With DFT-r2SCAN, we obtain for the (10-10) surface of PtAgBi2 (P-3m1) (slab: large) an E_ad of H using r²SCAN of -0.097 eV, a ΔE_CO* (r2SCAN) of -0.74 eV and a r²SCAN adsorption energy difference ΔE_H − ΔE_CO of 0.64 eV.

With DFT-r2SCAN, we obtain for the (111) surface of L12 TiCo3 (Pm-3m) (remark: on (111), with the saddle 0.59 eV below the gas) a dissociative adsorption barrier of gas-phase H2O (r2SCAN) of 0.00 eV.

Calculations on cubic ZnSc2O4 (Fd-3m, no. 227) with r²SCAN+rVV10 yield a mass density of 4.42 g/cm³, an E_hull (compound itself excluded from the hull) of 40 meV/atom and a cohesive energy of the solid of 6.29 eV/atom.

Calculations on the (001) surface of ZrTaN (P4/nmm) with DFT-r2SCAN yield a WF of 1.98 eV.

Calculations on tetragonal DyBi2O4Br (P4/mmm, no. 123) with DFT-r2SCAN yield a bulk modulus of 75 GPa.

With DFT-r2SCAN, we obtain for orthorhombic Hg4TeSe3 (Pmn2_1, no. 31) an average volume per atom of 31.0 Å³/atom.

With DFT-r2SCAN, we obtain for tetragonal LaFeSi (P4/nmm, no. 129) a formation energy from the elements of -0.48 eV/atom.

Calculations on RhAuBe2 (Fm-3m) with DFT-r2SCAN yield a mass density of 11.56 g/cm³, an E_hull (compound itself excluded from the hull) of 45 meV/atom, a cohesive energy of the solid of 4.54 eV/atom and a DOS(E_F) of 0.34 per eV per atom.

With RPBE, we obtain for the (001) surface plane of orthorhombic Re2FeSi (Imm2, no. 44) an E_ads(N) from RPBE of -1.35 eV.

With DFT-r2SCAN, we obtain for orthorhombic K2Nb3Se6 (Amm2, no. 38) a formation energy from the elements of -1.21 eV/atom.

With an independent-particle absorption spectrum (r²SCAN, shifted to HSE06's gap), we obtain for orthorhombic Sc2TiO5 (Cmc2_1, no. 36) (gap: HSE06, wavelength: 589, thickness: 500) a computed absorption onset offset E_onset − E_g of 0.06 eV, a n at 589 nm of 2.06 and a birefringence at 589 nm of 0.045.

With r²SCAN+rVV10, we obtain for monoclinic RuVTe3 (P2_1/m, no. 11) a sliding energy barrier of 4.86 meV Å⁻² and an energy barrier for interlayer sliding at the more resistant gap if two exist of 4.86 meV Å⁻².

Calculations on yttrium dissolved at low concentration in tetragonal Ti6CN2 (P4_2/mnm, no. 136) with DFT-r2SCAN yield an Y solution enthalpy of 2.03 eV, a solution energy of Y at the solubility limit of 2.03 eV and a lattice volume change per dissolved yttrium atom of 10.9 Å^3.

With r²SCAN0, we obtain for rhombohedral Ga7AlRh8F48 (R-3, no. 148) a net magnetization of 0.00 μB/atom.

With r²SCAN+U, we obtain for trigonal CaNiTeO6 (P312, no. 149) an average volume per atom of 12.2 Å³/atom.

With DFT-r2SCAN, we obtain for the (10-11) surface plane of hexagonal ZrMoN2 (P6_3/mmc, no. 194) a specific surface energy of 1.36 J m⁻².

Calculations on triclinic BiSc3Nb4(PO4)8(SO4)4 (P1, no. 1) with r²SCANh yield a formation energy from the elements of -2.44 eV/atom.

With r²SCAN+U, we obtain for ZnMnGe2O6 (C2/c) a mass density of 4.87 g/cm³ and an E_hull (compound itself excluded from the hull) of 21 meV/atom.

Calculations on the (001) surface of Ta4Mo3Fe (Pmmm) with DFT-r2SCAN yield an E_ad of H using r²SCAN of -0.98 eV, an E_ad of S using r²SCAN of -3.63 eV and a r2SCAN-calculated ΔΔE_ads(H − S) of 2.65 eV.

Calculations on tetragonal Ni5SiS2 (I4/mmm, no. 139) with DFT-r2SCAN yield a bulk modulus of 49 GPa.

Calculations on tetragonal Ca2AgInTe4 (I-42m, no. 121) with r²SCAN+rVV10 yield an average volume per atom of 38.5 Å³/atom.

Calculations on Gd2Mo3O12 (P-421m) with DFT-r2SCAN yield a formation energy from the elements of -2.69 eV/atom.

With band alignment in G0W0 (on r²SCAN's bands), we obtain for the (10-1) surface of ScAl3N4 (Cm) (remark: from the mean of two faces 1.8 eV apart) an ionization energy (G0W0) of 6.56 eV and a G0W0 electron affinity of 1.11 eV.

Calculations on the (011) surface plane of orthorhombic Y5Se3 (Pnma, no. 62) with DFT-r2SCAN yield a specific surface energy of 0.55 J m⁻².

With DFT-r2SCAN, we obtain for the (120) surface plane of orthorhombic Mg3HgO4 (Pmn2_1, no. 31) a specific surface energy of 1.15 J m⁻².

Calculations on orthorhombic MgP2 (Pna2_1, no. 33) with r²SCAN+rVV10 yield a mass density of 2.08 g/cm³, an E_hull (compound itself excluded from the hull) of 78 meV/atom and a cohesive energy of the solid of 3.43 eV/atom.

Calculations on an Ag interstitial defect in monoclinic TiGeTe6 (C2/m, no. 12) with the study of a defect (r²SCAN+rVV10, against HSE06's band edges) yield a defect formation energy for a midgap Fermi level, minimized over the allowed atomic chemical potentials of 0.36 eV and an energy to form the interstitial from its elemental reservoir at a mid-gap Fermi level of 0.25 eV.

With DFT-r2SCAN, we obtain for orthorhombic Nb5GaC2 (Immm, no. 71) an average volume per atom of 14.5 Å³/atom.

With DFT-HSE06, we obtain for La2MgSnO6 (P21/c) a computed minimum vertical gap between the valence and conduction bands of 6.07 eV, a computed E_g^SOC of 5.81 eV, a mass density of 6.63 g/cm³ and an E_hull (compound itself excluded from the hull) of 1 meV/atom.

With B3LYP, we obtain for Ca3MgZr4(AsO4)8 (I-42m) a computed bandgap of 5.88 eV.

Calculations on orthorhombic Cu2ZnSnSe2S2 (Fmm2, no. 42) with r²SCAN+rVV10 yield an average volume per atom of 21.1 Å³/atom.

Calculations on a substitutional Cr impurity at the Si site in monoclinic Ag2HgSiTe2Se2 (C2, no. 5) with r²SCAN+rVV10, against HSE06's band edges yield an acceptor level above the VBM of 0.68 eV, a deepest defect level measured from the nearest band edge of 0.33 eV, a defect luminescence band maximum of 0.48 eV and a classical carrier capture barrier ΔE_b of 0.30 eV.